Crystal; Space group; System; Method; Result
Y2Mn3Ni; R-3m; without spin polarization; r2SCAN; formation energy 0.29 eV/atom
ZrSnGe; P21/m; -; r2SCAN; volume 24.4 Å³/atom
(SCl3)(ICl4); P21/c; -; rev-vdW-DF2; magnetic moment 0.00 μB/atom
LaAg3SnO5; P-1; -; r²SCAN+rVV10; "density 7.00 g/cm³; energy above competing phases 146 meV/atom; cohesive energy 4.66 eV/atom"
Nb3NiSi2; P42/mmc; -; r2SCAN; formation energy -0.51 eV/atom
Ba2CuNbO6; I41/amd; -; r2SCAN; calculated band gap 0.12 eV
Sc6MnNi; Amm2; -; r2SCAN; "largest atomic moment 3.94 μB; lead of parallel spins over the best other order -65 meV per magnetic atom"
In2BiSb; Cmmm; -; r²SCAN+rVV10; volume 38.3 Å³/atom
RuNb2O7; P21212; -; r²SCAN+rVV10; "largest atomic moment 1.11 μB; magnetisation 0.00 T; size of the spin polarisation at Fermi level 0.00 %"
Si3O4; C2; -; r2SCAN; "density 2.52 g/cm³; energy above competing phases 36 meV/atom; cohesive energy 6.18 eV/atom"
CaLa3Mg5; P-6m2; -; r2SCAN; "largest atomic moment 0.31 μB; magnetisation 0.00 T; size of the spin polarisation at Fermi level 0.00 %; lead of parallel spins over the best other order -13 meV per magnetic atom"
Cu2SiO3(SeO3); P-1; -; HSE06+D3; calculated band gap 3.47 eV